r2SCAN + a wind-force scattering model predicts that the jump of one solute Nb atom into a neighboring Cu vacancy in Cu in Fm-3m (2.53 Å jump with fractional vector 0, 0.5, 0.5) (remark: this method missed its lab check; may depend on the cell's size) has a wind effective valence times resistivity, K, with the current parallel to the atomic jump (negative sign for a wind force along the electron flow) of -661 μΩ-cm.

LAK + a wind-force scattering model gives the jump of one host Si atom into a neighboring Si vacancy in HfSi in Pnma (3.63 Å jump with fractional vector 0.5, 0, -0.22) (remark: the same calculation in r2SCAN missed its lab check; its sign is often wrong in transition metals) a wind effective valence times resistivity, K, with the current parallel to the atomic jump (negative sign for a wind force along the electron flow) of 109 μΩ-cm.

LAK + a wind-force scattering model predicts that the Ag solute–vacancy exchange jump into a neighboring Nb site of Nb in Im-3m (migration path of 2.86 Å, initial-to-final site vector (0.5, 0.5, 0.5) in crystal coordinates) (remark: the same calculation in r2SCAN missed its lab check; its sign is often wrong in transition metals) has a wind effective valence times resistivity, K, with the current parallel to the atomic jump (negative sign for a wind force along the electron flow) of 41 μΩ-cm.

RPBE + a wind-force scattering model gives the exchange of a host Al atom with a neighboring Al vacancy in Al1 Zr1 in Cmcm (migration path of 2.64 Å, initial-to-final site vector (0, -0.14, 0.5) in crystal coordinates) (remark: the same calculation in r2SCAN missed its lab check; not relaxed in its magnetic state; its sign is often wrong in transition metals) a wind effective valence times resistivity, K, with the current parallel to the atomic jump (negative sign for a wind force along the electron flow) of -122 μΩ-cm.

RPBE + a wind-force scattering model predicts that the jump of one solute Cu atom into a neighboring Rh vacancy in Rh in Fm-3m (2.69 Å jump with fractional vector 0, 0.5, 0.5) (remark: the same calculation in r2SCAN missed its lab check; the calculated sign isn't robust; its sign is often wrong in transition metals) has a wind effective valence times resistivity, K, with the current parallel to the atomic jump (negative sign for a wind force along the electron flow) of 5 μΩ-cm.

LAK + a wind-force scattering model predicts that the exchange of a host Os atom with a neighboring Os vacancy in Al3 Os2 in I4/mmm (migration path of 3.03 Å, initial-to-final site vector (0, 0, 0.21) in crystal coordinates) (remark: the same calculation in r2SCAN missed its lab check; its sign is often wrong in transition metals) has a wind effective valence times resistivity, K, with the current parallel to the atomic jump (negative sign for a wind force along the electron flow) of -232 μΩ-cm.

r2SCAN + a wind-force scattering model gives the exchange of a host Si atom with a neighboring Si vacancy in Rh2 Si1 in Pnma (migration path of 3.5 Å, initial-to-final site vector (0.45, -0.5, 0.21) in crystal coordinates) (remark: this method missed its lab check; its sign is often wrong in transition metals) a wind effective valence times resistivity, K, with the current parallel to the atomic jump (negative sign for a wind force along the electron flow) of 100 μΩ-cm, a product of wind effective charge and resistivity, K = ρZ*_wind, current along the a axis (negative if the atom is pushed with the electrons) of 107 μΩ-cm, an electron-wind coefficient K = Z*_wind ρ for current along b (negative for a push along the electron flow) of 149 μΩ-cm and an electron-wind coefficient K = Z*_wind ρ for current along c (negative for a push along the electron flow) of 9 μΩ-cm.

LAK + a wind-force scattering model gives the exchange of a host Al atom with a neighboring Al vacancy in Al1 Cu1 in C2/m (2.88 Å hop from the 2d Al sublattice to the 4i Al site that has Cu as its closest atom at 2.50 Å, along (-0.12, 0, -0.5) in crystal coordinates, cell setting with β = 125°) (remark: the same calculation in r2SCAN missed its lab check) a wind effective valence times resistivity, K, with the current parallel to the atomic jump (negative sign for a wind force along the electron flow) of -67 μΩ-cm.

LAK + a wind-force scattering model gives the exchange of a host Ni atom with a neighboring Ni vacancy in Al3 Ni1 in Pnma (migration path of 3.77 Å, initial-to-final site vector (0.5, 0, -0.39) in crystal coordinates) (remark: the same calculation in r2SCAN missed its lab check; its sign is often wrong in transition metals; the jump passes through an intermediate minimum) a wind effective valence times resistivity, K, with the current parallel to the atomic jump (negative sign for a wind force along the electron flow) of -266 μΩ-cm.

PBEsol + a wind-force scattering model gives the jump of one host Si atom into a neighboring Si vacancy in LaSi2 in I41/amd (2.44 Å jump with fractional vector -0.5, 0, 0.08) (remark: the same calculation in r2SCAN missed its lab check; its sign is often wrong in transition metals) a wind effective valence times resistivity, K, with the current parallel to the atomic jump (negative sign for a wind force along the electron flow) of -185 μΩ-cm.

LAK + a wind-force scattering model predicts that the jump of one solute Ta atom into a neighboring Au vacancy in Au in Fm-3m (2.92 Å jump with fractional vector 0, 0.5, 0.5) (remark: the same calculation in r2SCAN missed its lab check; may depend on the cell's size) has a wind effective valence times resistivity, K, with the current parallel to the atomic jump (negative sign for a wind force along the electron flow) of -842 μΩ-cm.

RPBE + a wind-force scattering model predicts that the exchange of a host Al atom with a neighboring Al vacancy in Al2 Y1 in Fd-3m (migration path of 2.78 Å, initial-to-final site vector (0, -0.25, 0.25) in crystal coordinates) (remark: the same calculation in r2SCAN missed its lab check; its sign is often wrong in transition metals) has a wind effective valence times resistivity, K, with the current parallel to the atomic jump (negative sign for a wind force along the electron flow) of -208 μΩ-cm.

r2SCAN + a wind-force scattering model predicts that the Nb solute–vacancy exchange jump into a neighboring Ir site of Ir in Fm-3m (migration path of 2.72 Å, initial-to-final site vector (0, 0.5, 0.5) in crystal coordinates) (remark: this method missed its lab check; its sign is often wrong in transition metals) has a wind effective valence times resistivity, K, with the current parallel to the atomic jump (negative sign for a wind force along the electron flow) of 131 μΩ-cm.

r2SCAN + a wind-force scattering model gives the jump of one host Al atom into a neighboring Al vacancy in AuAl in P21/m (3.43 Å jump with fractional vector 0, -1, 0, from the 2e Al site whose nearest neighbor is Au at 2.61 Å to an equivalent one, cell with β = 92°) (remark: this method missed its lab check; the jump passes through an intermediate minimum) a wind effective valence times resistivity, K, with the current parallel to the atomic jump (negative sign for a wind force along the electron flow) of -91 μΩ-cm.

r2SCAN + a wind-force scattering model gives the Cr solute–vacancy exchange jump into a neighboring Ta site of Ta in Im-3m (migration path of 2.86 Å, initial-to-final site vector (0.5, 0.5, 0.5) in crystal coordinates) (remark: this method missed its lab check; the functionals differ widely; its sign is often wrong in transition metals) a wind effective valence times resistivity, K, with the current parallel to the atomic jump (negative sign for a wind force along the electron flow) of 66 μΩ-cm.

RPBE + a wind-force scattering model gives the exchange of a host Si atom with a neighboring Si vacancy in Sc1 Si1 in Cmcm (migration path of 3.67 Å, initial-to-final site vector (0, 0, -1) in crystal coordinates) (remark: the same calculation in r2SCAN missed its lab check; not relaxed in its magnetic state; its sign is often wrong in transition metals) a wind effective valence times resistivity, K, with the current parallel to the atomic jump (negative sign for a wind force along the electron flow) of -228 μΩ-cm.

RPBE + a wind-force scattering model gives the exchange of a host Rh atom with a neighboring Rh vacancy in Rh1 Si1 in P213 (migration path of 2.89 Å, initial-to-final site vector (-0.19, -0.31, 0.5) in crystal coordinates) (remark: the same calculation in r2SCAN missed its lab check; may be far off, as the crystal has few carriers; its sign is often wrong in transition metals) a wind effective valence times resistivity, K, with the current parallel to the atomic jump (negative sign for a wind force along the electron flow) of -207 μΩ-cm.

PBEsol + a wind-force scattering model predicts that the exchange of a host Si atom with a neighboring Si vacancy in Si2 Zr1 in Cmcm (Si(4c) → Si(4c), d = 3.48 Å, jump vector (-0.5, 0.2, 0) in units of a, b, c, shortest Si-Si distance 2.39 Å at the initial site and 2.60 Å at the final site, Si being the nearest neighbor at both) (remark: the same calculation in r2SCAN missed its lab check; the scattering model may not suit this case; the calculated sign isn't robust; its sign is often wrong in transition metals) has a wind effective valence times resistivity, K, with the current parallel to the atomic jump (negative sign for a wind force along the electron flow) of -21 μΩ-cm.

PBEsol + a wind-force scattering model predicts that the jump of one solute Zn atom into a neighboring W vacancy in W in Im-3m (2.74 Å jump with fractional vector 0.5, 0.5, 0.5) (remark: the same calculation in r2SCAN missed its lab check; the calculated sign isn't robust; its sign is often wrong in transition metals) has a wind effective valence times resistivity, K, with the current parallel to the atomic jump (negative sign for a wind force along the electron flow) of 0.000 μΩ-cm.

LAK + a wind-force scattering model predicts that the exchange of a host Al atom with a neighboring Al vacancy in Al3 Ta1 in I4/mmm (diffusion step of 2.71 Å between crystallographically equivalent Al sites, Wyckoff position 4d, displacement -0.5, -0.5, 0 in lattice coordinates, Strukturbericht D0_22) (remark: the same calculation in r2SCAN missed its lab check; may be far off, as the crystal has few carriers; its sign is often wrong in transition metals) has a wind effective valence times resistivity, K, with the current parallel to the atomic jump (negative sign for a wind force along the electron flow) of -74 μΩ-cm.

PBEsol + a wind-force scattering model predicts that the exchange of a host Zr atom with a neighboring Zr vacancy in Al3 Zr1 in Pm-3m (migration path of 4.09 Å, initial-to-final site vector (1, 0, 0) in crystal coordinates) (remark: the same calculation in r2SCAN missed its lab check; may depend on the cell's size; another atom leaves its site on the way; its sign is often wrong in transition metals) has a wind effective valence times resistivity, K, with the current parallel to the atomic jump (negative sign for a wind force along the electron flow) of -464 μΩ-cm.

RPBE + a wind-force scattering model predicts that the hop of a host V atom into an adjacent V vacancy in Al3 V1 in I4/mmm (TiAl3-type (D0_22), jump distance 3.75 Å, fractional displacement (-1, 0, 0)) (remark: the same calculation in r2SCAN missed its lab check; the scattering model may not suit this case; may be far off, as the crystal has few carriers; rough, as the atom's moment jumps along the path; the functionals differ widely; not relaxed in its magnetic state; its sign is often wrong in transition metals) has a wind effective valence times resistivity, K, with the current parallel to the atomic jump (negative sign for a wind force along the electron flow) of -544 μΩ-cm.

r2SCAN + a wind-force scattering model gives the exchange of a host Al atom with a neighboring Al vacancy in Al3 Ti1 in I4/mmm (diffusion step of 2.71 Å between crystallographically equivalent Al sites, Wyckoff position 4d, displacement -0.5, -0.5, 0 in lattice coordinates, Strukturbericht D0_22) (remark: this method missed its lab check; the scattering model may not suit this case; its sign is often wrong in transition metals) a wind effective valence times resistivity, K, with the current parallel to the atomic jump (negative sign for a wind force along the electron flow) of -122 μΩ-cm.

r2SCAN + a wind-force scattering model predicts that the exchange of a host Ru atom with a neighboring Ru vacancy in Ru2 Si1 in Pnma (2.76 Å hop, Δr = (-0.18, -0.5, -0.22) in fractional coordinates, Ru 4c site (NN Si, 2.45 Å) → Ru 4c site (NN Si, 2.44 Å)) (remark: this method missed its lab check; its sign is often wrong in transition metals) has a wind effective valence times resistivity, K, with the current parallel to the atomic jump (negative sign for a wind force along the electron flow) of 37 μΩ-cm, an electron-wind coefficient K = Z*_wind ρ for current along b (negative for a push along the electron flow) of -73 μΩ-cm and an electron-wind coefficient K = Z*_wind ρ for current along c (negative for a push along the electron flow) of 155 μΩ-cm.

PBEsol + a wind-force scattering model gives the jump of one host Si atom into a neighboring Si vacancy in TiSi in Pnma (2.39 Å jump with fractional vector -0.09, 0.5, 0.29) (remark: the same calculation in r2SCAN missed its lab check; may be far off, as the crystal has few carriers; its sign is often wrong in transition metals) a wind effective valence times resistivity, K, with the current parallel to the atomic jump (negative sign for a wind force along the electron flow) of -53 μΩ-cm.

RPBE + a wind-force scattering model predicts that the exchange of a host Ni atom with a neighboring Ni vacancy in Ni2 Si1 in Pnma (diffusion step of 2.54 Å between crystallographically equivalent Ni sites on 4c, each with Si as closest atom at 2.32 Å, displacement -0.5, 0, -0.09 in lattice coordinates) (remark: the same calculation in r2SCAN missed its lab check; its sign is often wrong in transition metals) has a wind effective valence times resistivity, K, with the current parallel to the atomic jump (negative sign for a wind force along the electron flow) of -170 μΩ-cm.

r2SCAN + a wind-force scattering model predicts that the Re solute–vacancy exchange jump into a neighboring Mo site of Mo in Im-3m (migration path of 2.73 Å, initial-to-final site vector (0.5, 0.5, 0.5) in crystal coordinates) (remark: this method missed its lab check; the scattering model may not suit this case; its sign is often wrong in transition metals) has a wind effective valence times resistivity, K, with the current parallel to the atomic jump (negative sign for a wind force along the electron flow) of 52 μΩ-cm.

RPBE + a wind-force scattering model gives the exchange of a host Al atom with a neighboring Al vacancy in Al5 W1 in P6322 (2b → 2d atomic jump on the aluminum sublattice, length 2.81 Å, vector (0.33, 0.67, 0) in units of the cell vectors) (remark: the same calculation in r2SCAN missed its lab check; its sign is often wrong in transition metals) a wind effective valence times resistivity, K, with the current parallel to the atomic jump (negative sign for a wind force along the electron flow) of -40 μΩ-cm.

RPBE + a wind-force scattering model predicts that the Re solute–vacancy exchange jump into a neighboring Ru site of Ru in P63/mmc (migration path of 2.64 Å, initial-to-final site vector (0.33, 0.67, 0.5) in crystal coordinates) (remark: the same calculation in r2SCAN missed its lab check; its sign is often wrong in transition metals) has a wind effective valence times resistivity, K, with the current parallel to the atomic jump (negative sign for a wind force along the electron flow) of 183 μΩ-cm.

PBEsol + a wind-force scattering model predicts that the exchange of a host Si atom with a neighboring Si vacancy in Pt1 Si1 in Pnma (migration path of 3.56 Å, initial-to-final site vector (0.14, -0.5, -0.5) in crystal coordinates) (remark: the same calculation in r2SCAN missed its lab check; the crystal distorts easily, so it may depend on the cell; its sign is often wrong in transition metals) has a wind effective valence times resistivity, K, with the current parallel to the atomic jump (negative sign for a wind force along the electron flow) of -53 μΩ-cm, an electron-wind coefficient K = Z*_wind ρ for current along b (negative for a push along the electron flow) of -151 μΩ-cm and an electron-wind coefficient K = Z*_wind ρ for current along c (negative for a push along the electron flow) of -20 μΩ-cm.

r2SCAN + a wind-force scattering model gives the Pt solute–vacancy exchange jump into a neighboring Ag site of Ag in Fm-3m (migration path of 2.9 Å, initial-to-final site vector (0, 0.5, 0.5) in crystal coordinates) (remark: this method missed its lab check) a wind effective valence times resistivity, K, with the current parallel to the atomic jump (negative sign for a wind force along the electron flow) of -230 μΩ-cm.

r2SCAN + a wind-force scattering model gives the exchange of a host Si atom with a neighboring Si vacancy in Ni1 Si1 in Pnma (migration path of 2.64 Å, initial-to-final site vector (-0.36, -0.5, -0.17) in crystal coordinates) (remark: this method missed its lab check; its sign is often wrong in transition metals) a wind effective valence times resistivity, K, with the current parallel to the atomic jump (negative sign for a wind force along the electron flow) of -74 μΩ-cm, a product of wind effective charge and resistivity, K = ρZ*_wind, current along the a axis (negative if the atom is pushed with the electrons) of -56 μΩ-cm and an electron-wind coefficient K = Z*_wind ρ for current along b (negative for a push along the electron flow) of -120 μΩ-cm.